Crystal & System & Theory & Remark & Result \\
\hline
hydrolytic cleavage of the silicon–nitrogen bond of the SiCN model compound Si(OH)$_3$-N(CH$_3$)SiH$_3$ facilitated by aqueous H$_3$PO$_4$ & microsolvated by 3 extra waters, 1 mol/L etchant, associative route & LC-ωPBE-D3(BJ)/SMD//B3LYP-D4 & this method missed its lab check; the change with temperature is unreliable; another of the molecules may react from a side branch more easily; ωB97M-V's Si-N barriers are far below those from measured etch rates & base-10 logarithm of the per-bond Eyring rate in s⁻¹ at 80 °C and an etchant concentration of 1 mol L⁻¹ 6.2; base-10 logarithm of the per-bond Eyring rate in s⁻¹ at 160 °C and an etchant concentration of 1 mol L⁻¹ 5.4 \\
the aqueous cleavage of the Si-F bond of Si(SiH3)3-F (a cluster model of silicon after a halogen's etch) by water & 2 further explicit waters, in pure water, associative path & PBE0-D3(BJ)/SMD//B3LYP-D4 & this method missed its lab check; the change with temperature is unreliable & log10 of the pseudo-first-order Eyring rate constant per bond in s⁻¹ at 80 °C in pure water 0.1; log10 of the pseudo-first-order Eyring rate constant per bond in s⁻¹ at 160 °C in pure water 0.7 \\
neutral In–N bond hydrolysis in In(OH)$_2$(H$_2$O)–NHIn(OH)$_2$(H$_2$O) (InN cluster model) in water & hydrolysis pathway, in pure water, 3 extra water molecules treated explicitly & PBE0-D3(BJ)/SMD//B3LYP-D4 & this method missed its lab check; the change with temperature is unreliable; the metal has fewer neighbors than in many solids, so may react far more easily than its film; the metal may hold too few waters; ωB97M-V's barriers on metals are below measured ones; forms with a further bridge, which can be much lower, were left out & log10 of the pseudo-first-order Eyring rate constant per bond in s⁻¹ at 80 °C in pure water 5.1; log10 of the pseudo-first-order Eyring rate constant per bond in s⁻¹ at 160 °C in pure water 6.3 \\
Si–Si bond scission by OH⁻ in water for the silicon model cluster Si(SiH$_3$)$_2$(OH)–SiH$_3$ & microsolvated by 4 extra waters, 1 mol/L etchant, associative route & r2SCAN-D4/SMD//B3LYP-D4 & this method missed its lab check; the change with temperature is unreliable & base-10 logarithm of the per-bond Eyring rate in s⁻¹ at 80 °C and an etchant concentration of 1 mol L⁻¹ 4.5 \\
hydrolytic cleavage of the silicon–germanium bond of the SiGe model compound SiH$_3$-GeH$_3$ facilitated by aqueous H$_3$PO$_4$ & microsolvated by 3 additional H2O, c(etchant) = 1 mol/L, direct path without an adduct & r2SCAN-D4/SMD//B3LYP-D4 & this method missed its lab check; the change with temperature is unreliable; ωB97M-V's barriers for Ge and SiGe are far above those from measured etch rates & base-10 logarithm of the per-bond Eyring rate in s⁻¹ at 80 °C and an etchant concentration of 1 mol L⁻¹ -5.7; base-10 logarithm of the per-bond Eyring rate in s⁻¹ at 160 °C and an etchant concentration of 1 mol L⁻¹ -4.0 \\
Ti–O bond cleavage in Ti(OH)$_3$-OTi(OH)$_3$ (a cluster model of TiO$_2$) by H$_3$PO$_4$ in aqueous solution & plus 2 explicit H2O, etchant conc. 1 M, route beginning with attachment of the incoming group to the metal & LC-ωPBE-D3(BJ)/SMD//B3LYP-D4 & this method missed its lab check; the change with temperature is unreliable; B3LYP-D4 and ωB97M-V disagree, so the saddle may be misplaced; the metal has fewer neighbors than in many solids, so may react far more easily than its film; the metal may hold too few waters; ωB97M-V's barriers on metals are below measured ones; forms with a further bridge, which can be much lower, were left out & base-10 logarithm of the per-bond Eyring rate in s⁻¹ at 80 °C and an etchant concentration of 1 mol L⁻¹ 5.5; base-10 logarithm of the per-bond Eyring rate in s⁻¹ at 160 °C and an etchant concentration of 1 mol L⁻¹ 7.0 \\
aqueous-phase H$_2$O$_2$ oxidation of the SiH$_2$(SiH$_3$)-SiH$_3$ cluster model of Si at its Si-Si bond & multistep oxidation in 1 M etchant with 6 extra explicit solvent waters & ωB97M-V/C-PCM//B3LYP-D4 & this method missed its lab check; the change with temperature is unreliable & base-10 logarithm of the per-bond Eyring rate in s⁻¹ at 80 °C and an etchant concentration of 1 mol L⁻¹ -8.4 \\
the aqueous cleavage of the Si-C bond of Si(OH)3-CH3 (a cluster model of a low-k organosilicate) by OH⁻ & 4 further explicit waters, etchant at 1 mol/L, associative path & r2SCAN-D4/SMD//B3LYP-D4 & this method missed its lab check; the change with temperature is unreliable; B3LYP-D4 and ωB97M-V disagree, so the saddle may be misplaced & base-10 logarithm of the per-bond Eyring rate in s⁻¹ at 80 °C and an etchant concentration of 1 mol L⁻¹ -7.6 \\
neutral Si–Ge bond hydrolysis in Si(OH)$_3$–Ge(GeH$_3$)$_3$ (SiGe cluster model) in water & pure water, 3 explicit water molecules added, via the associative pathway & ωB97M-V/C-PCM//B3LYP-D4 & this method missed its lab check; the change with temperature is unreliable; ωB97M-V's barriers for Ge and SiGe are far above those from measured etch rates & log10 of the pseudo-first-order Eyring rate constant per bond in s⁻¹ at 80 °C in pure water 1.3; log10 of the pseudo-first-order Eyring rate constant per bond in s⁻¹ at 160 °C in pure water 1.8 \\
aqueous reaction Si(NH$_2$)(OH)$_2$-NH$_2$ + H$_2$PO$_4$⁻ (Si–N scission, SiN_x cluster model) & microsolvated by 3 extra waters, 1 mol/L etchant, associative route & ωB97M-V/C-PCM//B3LYP-D4 & this method missed its lab check; the change with temperature is unreliable; ωB97M-V's Si-N barriers are far below those from measured etch rates & base-10 logarithm of the per-bond Eyring rate in s⁻¹ at 80 °C and an etchant concentration of 1 mol L⁻¹ 5.4; base-10 logarithm of the per-bond Eyring rate in s⁻¹ at 160 °C and an etchant concentration of 1 mol L⁻¹ 4.8 \\
aqueous cleavage of the Ga-O bond of Ga(OH)2(H2O)-OSn(OH)3 (a cluster model of an oxide of In, Ga, Zn or Sn, such as IGZO or ITO) by acid hydrolysis with H3O⁺ & 1 M etchant, +3 explicit H2O, hydrolytic cleavage & PBE0-D3(BJ)/SMD//B3LYP-D4 & this method missed its lab check; the change with temperature is unreliable; a structure keeps a stray imaginary mode; the metal has fewer neighbors than in many solids, so may react far more easily than its film; the metal may hold too few waters; ωB97M-V's barriers on metals are below measured ones; forms with a further bridge, which can be much lower, were left out & base-10 logarithm of the per-bond Eyring rate in s⁻¹ at 80 °C and an etchant concentration of 1 mol L⁻¹ 5.5; base-10 logarithm of the per-bond Eyring rate in s⁻¹ at 160 °C and an etchant concentration of 1 mol L⁻¹ 6.9 \\
Si–Ge bond cleavage in SiH$_2$(GeH$_3$)-GeH$_3$ (a cluster model of SiGe) by HF in aqueous solution & no explicit water beyond the model, etchant concentration 1 mol·L⁻¹, direct mechanism, no adduct formed & PBE0-D3(BJ)/SMD//B3LYP-D4 & this method missed its lab check; the change with temperature is unreliable; ωB97M-V's barriers for Ge and SiGe are far above those from measured etch rates & base-10 logarithm of the per-bond Eyring rate in s⁻¹ at 80 °C and an etchant concentration of 1 mol L⁻¹ -15.6 \\